Computed values

Q: What does GGA-PBEsol give for GeSi11 (Cm) (+3.6% biaxial strain in the (001) plane) (remark: doubtful: the gap is so narrow that the bands may be crossed or inverted)?
A: The calculated band gap is 0.0 eV.

Q: What does WC give for hexagonal Bi2InGaO6 (bismuth indium gallium oxide) (P-6m2) (at 3 GPa)?
A: The electron effective mass is 0.38 m_e.

Task: estimate the GGA-PBEsol result for monoclinic ZrSi2N4 (Pm).
Answer: mean distance from the Zr site to its 4 nearest neighbours 2.030 Å

Task: estimate the GFN1-xTB (tight binding) result for trigonal Sn7Ge3Si2 (P3m1) (-1.6% uniaxial strain along [1-100]).
Answer: energy relative to the unstrained cell 1.214 meV/atom and uniaxial stress, positive in tension -0.782 GPa

Q: What does GGA-PBE give for hexagonal ScN (scandium nitride) (P6_3/mmc)?
A: The energy relative to the rocksalt structure is 335.4 meV/atom.

Q: What does GFN1-xTB (tight binding) give for monoclinic SiGe (P2_1)?
A: The shear modulus (Hill average) is 38.38 GPa, the Young's modulus (Hill average) is 94.96 GPa, the Poisson's ratio (Hill average) is 0.237, the Vickers hardness (empirical estimate) is 5.796 GPa, the longitudinal speed of sound in a polycrystal is 5.319 km/s and the transverse speed of sound in a polycrystal is 3.123 km/s.

Task: estimate the GGA-PBEsol result for orthorhombic TiSi (titanium silicide) (Cmmm) (-3.6% uniaxial strain along [001], other dimensions held).
Answer: lowest optical phonon at the zone centre (negative if imaginary) 168.0 cm⁻¹

Q: What does r²SCAN give for BaYFe4O7 (P1)?
A: The largest spin moment on one atom is 3.880 μB.